First-principles data

reaction Zr(N(CH3)2)4(g) + 3 [Al(CH3)2Cl]2(g) → ZrAl3(s) + 3 Al(CH3)Cl2(g) + 4 CH3NCH2(g) + 2 H2(g) + 9 CH3(g) by optB88-vdW//rev-vdW-DF2 (remark: this method missed its lab check, putting depositions too far uphill) -> electronic energy of reaction 25.48 eV, reaction Gibbs energy at 200 °C with all gaseous species at partial pressures of 1 bar 14.23 eV, reaction Gibbs energy at 300 °C with all gaseous species at partial pressures of 1 bar 12.23 eV, reaction Gibbs energy at 400 °C with all gaseous species at partial pressures of 1 bar 10.25 eV
the reaction Pt(acac)2(g) + 3 HCHO(g) → Pt(s) + 3 C2H4(g) + 7 CO(g) + 4 H2(g), acac: acetylacetonate by RPBE//rev-vdW-DF2 (remark: this method missed its lab check, putting depositions too far uphill) -> electronic energy of reaction 5.44 eV, reaction Gibbs energy at 200 °C with all gaseous species at partial pressures of 1 bar -2.80 eV, reaction Gibbs energy at 300 °C with all gaseous species at partial pressures of 1 bar -4.26 eV, reaction Gibbs energy at 400 °C with all gaseous species at partial pressures of 1 bar -5.71 eV
reaction 19 TaN(s) + Ta(N(CH3)2)5(g) → 4 Ta5N6(s) + 5/2 C(s) + 15/2 CH4(g) by RPBE//rev-vdW-DF2 (remark: this method missed its lab check, putting depositions too far uphill) -> electronic energy of reaction -7.73 eV, reaction Gibbs energy at 200 °C with all gaseous species at partial pressures of 1 bar -12.85 eV, reaction Gibbs energy at 300 °C with all gaseous species at partial pressures of 1 bar -13.75 eV, reaction Gibbs energy at 400 °C with all gaseous species at partial pressures of 1 bar -14.63 eV
reaction Cu(P(CH3)3)Cp(g) + 1/2 CH3CH(CH3)OH(g) → Cu(s) + CpH(g) + P(CH3)3(g) + 1/2 CH3C(CH3)O(g) by rev-vdW-DF2 (remark: this method missed its lab check, putting depositions too far uphill) -> electronic energy of reaction 0.01 eV, reaction Gibbs energy at 200 °C with all gaseous species at partial pressures of 1 bar -0.76 eV, reaction Gibbs energy at 300 °C with all gaseous species at partial pressures of 1 bar -0.90 eV, reaction Gibbs energy at 400 °C with all gaseous species at partial pressures of 1 bar -1.04 eV
reaction 2 Ni(Me-amd)2(g) + 3 SiH2I2(g) → Ni2Si(s) + 2 SiI3N(C(CH3)(NCH3))(CH3)(g) + 2 HMe-amd(g) + 2 H2(g), HMe-amd: N,N'-dimethylacetamidine, Me-amd: N,N'-dimethylacetamidinate by RPBE//rev-vdW-DF2 (remark: this method missed its lab check, putting depositions too far uphill) -> electronic energy of reaction -4.80 eV, reaction Gibbs energy at 200 °C with all gaseous species at partial pressures of 1 bar -4.85 eV, reaction Gibbs energy at 300 °C with all gaseous species at partial pressures of 1 bar -4.90 eV, reaction Gibbs energy at 400 °C with all gaseous species at partial pressures of 1 bar -4.96 eV
reaction Ni(Me-amd)2(g) + 2 HCHO(g) → Ni(s) + 2 C2H2(g) + 4 HCN(g) + 2 CO(g) + 7 H2(g), Me-amd: N,N'-dimethylacetamidinate by r²SCAN+rVV10//rev-vdW-DF2 (remark: this method missed its lab check, putting depositions too far uphill) -> electronic energy of reaction 13.39 eV, reaction Gibbs energy at 200 °C with all gaseous species at partial pressures of 1 bar 3.59 eV, reaction Gibbs energy at 300 °C with all gaseous species at partial pressures of 1 bar 1.93 eV, reaction Gibbs energy at 400 °C with all gaseous species at partial pressures of 1 bar 0.27 eV
reaction Rh(EtCp)(chd)(g) + 2 chd(g) → Rh(s) + 3 C6H6(g) + 7/2 C2H2(g) + 4 H2(g), chd: 1,3-cyclohexadiene by r²SCAN+rVV10//rev-vdW-DF2 (remark: this method missed its lab check, putting depositions too far uphill) -> electronic energy of reaction 8.80 eV, reaction Gibbs energy at 200 °C with all gaseous species at partial pressures of 1 bar 2.54 eV, reaction Gibbs energy at 300 °C with all gaseous species at partial pressures of 1 bar 1.48 eV, reaction Gibbs energy at 400 °C with all gaseous species at partial pressures of 1 bar 0.40 eV
overall reaction W(CO)6 (g) + 3O2 (g) → W (s) + 6CO2 (g) by r²SCAN+rVV10//rev-vdW-DF2 (remark: this method missed its lab check, putting depositions too far uphill) -> electronic energy of reaction -14.29 eV, reaction Gibbs energy at 200 °C with all gaseous species at partial pressures of 1 bar -14.98 eV, reaction Gibbs energy at 300 °C with all gaseous species at partial pressures of 1 bar -15.14 eV, reaction Gibbs energy at 400 °C with all gaseous species at partial pressures of 1 bar -15.31 eV
the reaction Mo(N(CH3)2)4(g) → Mo(s) + 8/3 CH3NCH2(g) + 2/3 N2(g) + 8/3 CH4(g) by rev-vdW-DF2 (remark: this method missed its lab check, putting depositions too far uphill) -> electronic energy of reaction 0.21 eV, reaction Gibbs energy at 200 °C with all gaseous species at partial pressures of 1 bar -3.73 eV, reaction Gibbs energy at 300 °C with all gaseous species at partial pressures of 1 bar -4.47 eV, reaction Gibbs energy at 400 °C with all gaseous species at partial pressures of 1 bar -5.20 eV
reaction Ni(iPr-amd)2(g) + Al(CH3CH(CH2)CH3)3(g) → NiAl(s) + HiPr-amd(g) + 2 CH3C(CH2)CH3(g) + CH3CHCH2(g) + 2 CH3CCH(g) + CH3CN(g) + HCN(g) + 9/2 H2(g), HiPr-amd: N,N'-diisopropylacetamidine, iPr-amd: N,N'-diisopropylacetamidinate by optB88-vdW//rev-vdW-DF2 (remark: this method missed its lab check, putting depositions too far uphill) -> electronic energy of reaction 8.34 eV, reaction Gibbs energy at 200 °C with all gaseous species at partial pressures of 1 bar -0.86 eV, reaction Gibbs energy at 300 °C with all gaseous species at partial pressures of 1 bar -2.47 eV, reaction Gibbs energy at 400 °C with all gaseous species at partial pressures of 1 bar -4.08 eV
reaction 4/15 Ti5Si3(s) + TiF4(g) → 1/5 Ti5Si4(s) + 4/3 TiF3(s) by optB88-vdW//rev-vdW-DF2 (remark: this method missed its lab check, putting depositions too far uphill) -> electronic energy of reaction -1.86 eV, reaction Gibbs energy at 200 °C with all gaseous species at partial pressures of 1 bar -0.90 eV, reaction Gibbs energy at 300 °C with all gaseous species at partial pressures of 1 bar -0.71 eV, reaction Gibbs energy at 400 °C with all gaseous species at partial pressures of 1 bar -0.53 eV
reaction RuCp2(g) + 6 AlH3(N(CH3)3)(g) → RuAl6(s) + 6 N(CH3)3(g) + 5 C2H4(g) + 4 H2(g) by optB88-vdW//rev-vdW-DF2 (remark: this method missed its lab check, putting depositions too far uphill) -> electronic energy of reaction -1.36 eV, reaction Gibbs energy at 200 °C with all gaseous species at partial pressures of 1 bar -6.35 eV, reaction Gibbs energy at 300 °C with all gaseous species at partial pressures of 1 bar -7.46 eV, reaction Gibbs energy at 400 °C with all gaseous species at partial pressures of 1 bar -8.56 eV
the reaction Ir(acac)3(g) + 3 chd(g) → Ir(s) + 7/2 C6H6(g) + 6 CH3CHO(g), acac: acetylacetonate, chd: 1,3-cyclohexadiene by RPBE//rev-vdW-DF2 (remark: this method missed its lab check, putting depositions too far uphill) -> electronic energy of reaction -1.28 eV, reaction Gibbs energy at 200 °C with all gaseous species at partial pressures of 1 bar -6.26 eV, reaction Gibbs energy at 300 °C with all gaseous species at partial pressures of 1 bar -7.18 eV, reaction Gibbs energy at 400 °C with all gaseous species at partial pressures of 1 bar -8.10 eV
reaction 4 W(s) + Zn(C2H5)2(g) → 4 WC(s) + Zn(s) + 5 H2(g) by rev-vdW-DF2 (remark: this method missed its lab check, putting depositions too far uphill) -> electronic energy of reaction -1.54 eV, reaction Gibbs energy at 200 °C with all gaseous species at partial pressures of 1 bar -4.38 eV, reaction Gibbs energy at 300 °C with all gaseous species at partial pressures of 1 bar -4.76 eV, reaction Gibbs energy at 400 °C with all gaseous species at partial pressures of 1 bar -5.14 eV
reaction MoBr4(g) + 4 SiH3Cl(g) → MoSi2(s) + SiBr4(g) + SiCl4(g) + 6 H2(g) by RPBE//rev-vdW-DF2 (remark: this method missed its lab check, putting depositions too far uphill) -> electronic energy of reaction -3.01 eV, reaction Gibbs energy at 200 °C with all gaseous species at partial pressures of 1 bar -4.10 eV, reaction Gibbs energy at 300 °C with all gaseous species at partial pressures of 1 bar -4.29 eV, reaction Gibbs energy at 400 °C with all gaseous species at partial pressures of 1 bar -4.49 eV
reaction Co(iPr-amd)2(g) + 9/10 (CH3)3CNH2(g) → Co(s) + 9/10 CH3C(CH2)NH2(g) + 39/10 CH3CH2CH3(g) + 6/5 CHCNH2(g) + 14/5 HCN(g), iPr-amd: N,N'-diisopropylacetamidinate by optB88-vdW//rev-vdW-DF2 (remark: this method missed its lab check, putting depositions too far uphill) -> electronic energy of reaction 5.59 eV, reaction Gibbs energy at 200 °C with all gaseous species at partial pressures of 1 bar -0.65 eV, reaction Gibbs energy at 300 °C with all gaseous species at partial pressures of 1 bar -1.83 eV, reaction Gibbs energy at 400 °C with all gaseous species at partial pressures of 1 bar -3.00 eV
reaction 2 Zr(N(CH3)2)4(g) + 3 Al(CH3)3(g) → Zr2Al3(s) + 8 CH3NCH2(g) + 4 H2(g) + 9 CH3(g) by optB88-vdW//rev-vdW-DF2 (remark: this method missed its lab check, putting depositions too far uphill) -> electronic energy of reaction 26.96 eV, reaction Gibbs energy at 200 °C with all gaseous species at partial pressures of 1 bar 14.61 eV, reaction Gibbs energy at 300 °C with all gaseous species at partial pressures of 1 bar 12.47 eV, reaction Gibbs energy at 400 °C with all gaseous species at partial pressures of 1 bar 10.33 eV
reaction Cu(hfac)(cod)(g) + 7/6 [AlH(CH3)2]3(g) → CuAl2(s) + Al(hfac)(CH3)2(g) + 1/2 Al(CH3)3(g) + cod(g) + 7/2 CH4(g), cod: 1,5-cyclooctadiene, hfac: hexafluoroacetylacetonate by optB88-vdW//rev-vdW-DF2 (remark: this method missed its lab check, putting depositions too far uphill) -> electronic energy of reaction -2.86 eV, reaction Gibbs energy at 200 °C with all gaseous species at partial pressures of 1 bar -4.93 eV, reaction Gibbs energy at 300 °C with all gaseous species at partial pressures of 1 bar -5.38 eV, reaction Gibbs energy at 400 °C with all gaseous species at partial pressures of 1 bar -5.82 eV
reaction NiCp(NO)(g) + 2 SiH3CH3(g) → NiSi2(s) + 3/4 CpH(g) + 5/8 C2H2(g) + HCN(g) + CO(g) + 41/8 H2(g) by rev-vdW-DF2 (remark: this method missed its lab check, putting depositions too far uphill) -> electronic energy of reaction 2.16 eV, reaction Gibbs energy at 200 °C with all gaseous species at partial pressures of 1 bar -1.76 eV, reaction Gibbs energy at 300 °C with all gaseous species at partial pressures of 1 bar -2.43 eV, reaction Gibbs energy at 400 °C with all gaseous species at partial pressures of 1 bar -3.12 eV
the reaction 5 Ti(CH3CH(CH3)O)4(g) + 3 SiH3CH3(g) → Ti5Si3(s) + 20 CH3C(CH3)O(g) + 3/2 C2H4(g) + 16 H2(g) by RPBE//rev-vdW-DF2 (remark: this method missed its lab check, putting depositions too far uphill) -> electronic energy of reaction 26.41 eV, reaction Gibbs energy at 200 °C with all gaseous species at partial pressures of 1 bar 1.45 eV, reaction Gibbs energy at 300 °C with all gaseous species at partial pressures of 1 bar -2.93 eV, reaction Gibbs energy at 400 °C with all gaseous species at partial pressures of 1 bar -7.32 eV
reaction Ti(CH3)2Cp2(g) + 2 SiHCl3(g) + 6 H2(g) → TiSi2(s) + 6 C2H4(g) + 6 HCl(g) by RPBE//rev-vdW-DF2 (remark: this method missed its lab check, putting depositions too far uphill) -> electronic energy of reaction 3.94 eV, reaction Gibbs energy at 200 °C with all gaseous species at partial pressures of 1 bar 1.59 eV, reaction Gibbs energy at 300 °C with all gaseous species at partial pressures of 1 bar 1.01 eV, reaction Gibbs energy at 400 °C with all gaseous species at partial pressures of 1 bar 0.46 eV
reaction TaH3Cp2(g) + Si2Cl6(g) + 19/6 H2(g) → TaSi2(s) + 10/3 CH3CCH(g) + 6 HCl(g) by RPBE//rev-vdW-DF2 (remark: this method missed its lab check, putting depositions too far uphill) -> electronic energy of reaction 6.90 eV, reaction Gibbs energy at 200 °C with all gaseous species at partial pressures of 1 bar 3.33 eV, reaction Gibbs energy at 300 °C with all gaseous species at partial pressures of 1 bar 2.58 eV, reaction Gibbs energy at 400 °C with all gaseous species at partial pressures of 1 bar 1.85 eV
the reaction 3 Ni(dmap)2(g) + 1/2 [AlCl3]2(g) + 3/2 H2(g) → Ni3Al(s) + 3 Hdmap(g) + 3 CH3N(CH3)CH2C(CH3)O(g) + 3 HCl(g), Hdmap: 1-dimethylamino-2-propanol, dmap: 1-dimethylamino-2-propoxide by rev-vdW-DF2 (remark: this method missed its lab check, putting depositions too far uphill) -> electronic energy of reaction 2.23 eV, reaction Gibbs energy at 200 °C with all gaseous species at partial pressures of 1 bar -2.27 eV, reaction Gibbs energy at 300 °C with all gaseous species at partial pressures of 1 bar -3.15 eV, reaction Gibbs energy at 400 °C with all gaseous species at partial pressures of 1 bar -4.02 eV
reaction Pt(MeCp)(CH3)3(g) → Pt(s) + 5 C(s) + 4 CH4(g) by rev-vdW-DF2 (remark: this method missed its lab check, putting depositions too far uphill) -> electronic energy of reaction -4.86 eV, reaction Gibbs energy at 200 °C with all gaseous species at partial pressures of 1 bar -6.52 eV, reaction Gibbs energy at 300 °C with all gaseous species at partial pressures of 1 bar -6.84 eV, reaction Gibbs energy at 400 °C with all gaseous species at partial pressures of 1 bar -7.13 eV
reaction [Cu(Me-amd)]2(g) → 2 Cu(s) + 7/2 C(s) + 2 N2(g) + 9/2 CH4(g), Me-amd: N,N'-dimethylacetamidinate by r²SCAN+rVV10//rev-vdW-DF2 (remark: this method missed its lab check, putting depositions too far uphill) -> electronic energy of reaction -4.01 eV, reaction Gibbs energy at 200 °C with all gaseous species at partial pressures of 1 bar -8.01 eV, reaction Gibbs energy at 300 °C with all gaseous species at partial pressures of 1 bar -8.75 eV, reaction Gibbs energy at 400 °C with all gaseous species at partial pressures of 1 bar -9.47 eV
the reaction Ru(C6H6)(chd)(g) + 12 NH3(g) → Ru(s) + 12 HCN(g) + 19 H2(g), chd: 1,3-cyclohexadiene by optB88-vdW//rev-vdW-DF2 (remark: this method missed its lab check, putting depositions too far uphill) -> electronic energy of reaction 23.43 eV, reaction Gibbs energy at 200 °C with all gaseous species at partial pressures of 1 bar 7.34 eV, reaction Gibbs energy at 300 °C with all gaseous species at partial pressures of 1 bar 4.90 eV, reaction Gibbs energy at 400 °C with all gaseous species at partial pressures of 1 bar 2.41 eV
reaction MoO2Cl2(g) + 4 NH3(g) → MoN(s) + 3 H2(g) + 3/2 N2(g) + 2 HCl(g) + 2 H2O(g) by RPBE//rev-vdW-DF2 (remark: this method missed its lab check, putting depositions too far uphill) -> electronic energy of reaction 3.52 eV, reaction Gibbs energy at 200 °C with all gaseous species at partial pressures of 1 bar 0.76 eV, reaction Gibbs energy at 300 °C with all gaseous species at partial pressures of 1 bar 0.37 eV, reaction Gibbs energy at 400 °C with all gaseous species at partial pressures of 1 bar -0.04 eV
reaction Hf(CH3)2Cp2(g) + 2 SiH2I2(g) → HfSi(s) + 2 CpH(g) + SiI4(g) + 1/2 C2H4(g) + H2(g) + CH4(g) by r²SCAN+rVV10//rev-vdW-DF2 (remark: this method missed its lab check, putting depositions too far uphill) -> electronic energy of reaction 0.74 eV, reaction Gibbs energy at 200 °C with all gaseous species at partial pressures of 1 bar -0.65 eV, reaction Gibbs energy at 300 °C with all gaseous species at partial pressures of 1 bar -0.94 eV, reaction Gibbs energy at 400 °C with all gaseous species at partial pressures of 1 bar -1.23 eV
the reaction 9 MoO2Br2(g) + 13 SiCl4(g) + 26 H2(g) → Mo3Si(s) + 6 MoOBr3(g) + 12 SiO(g) + 52 HCl(g) by r²SCAN+rVV10//rev-vdW-DF2 (remark: this method missed its lab check, putting depositions too far uphill) -> electronic energy of reaction 62.28 eV, reaction Gibbs energy at 200 °C with all gaseous species at partial pressures of 1 bar 43.89 eV, reaction Gibbs energy at 300 °C with all gaseous species at partial pressures of 1 bar 40.12 eV, reaction Gibbs energy at 400 °C with all gaseous species at partial pressures of 1 bar 36.40 eV
reaction Co(iPr-amd)2(g) + 2 SiH4(g) → CoSi2(s) + 2 CH3CH(CH3)NCCH2(g) + 2 CH3CN(g) + C2H4(g) + 7 H2(g), iPr-amd: N,N'-diisopropylacetamidinate by RPBE//rev-vdW-DF2 (remark: this method missed its lab check, putting depositions too far uphill) -> electronic energy of reaction 3.27 eV, reaction Gibbs energy at 200 °C with all gaseous species at partial pressures of 1 bar -4.12 eV, reaction Gibbs energy at 300 °C with all gaseous species at partial pressures of 1 bar -5.42 eV, reaction Gibbs energy at 400 °C with all gaseous species at partial pressures of 1 bar -6.73 eV
reaction Cu(hfac)2(g) + [AlCl3]2(g) + 21/2 H2(g) → CuAl(s) + Al(hfac)Cl2(g) + CH3CCH(g) + C2H4(g) + 4 HCl(g) + 2 H2O(g) + 6 HF(g), hfac: hexafluoroacetylacetonate by optB88-vdW//rev-vdW-DF2 (remark: this method missed its lab check, putting depositions too far uphill) -> electronic energy of reaction -0.20 eV, reaction Gibbs energy at 200 °C with all gaseous species at partial pressures of 1 bar -2.05 eV, reaction Gibbs energy at 300 °C with all gaseous species at partial pressures of 1 bar -2.66 eV, reaction Gibbs energy at 400 °C with all gaseous species at partial pressures of 1 bar -3.25 eV
reaction Ti(CH3)2Cp2(g) + 4 SiH2I2(g) → TiSi(s) + SiI4(g) + 6 C2H4(g) + 2 SiI2(g) by optB88-vdW//rev-vdW-DF2 (remark: this method missed its lab check, putting depositions too far uphill) -> electronic energy of reaction 3.50 eV, reaction Gibbs energy at 200 °C with all gaseous species at partial pressures of 1 bar 0.71 eV, reaction Gibbs energy at 300 °C with all gaseous species at partial pressures of 1 bar 0.08 eV, reaction Gibbs energy at 400 °C with all gaseous species at partial pressures of 1 bar -0.54 eV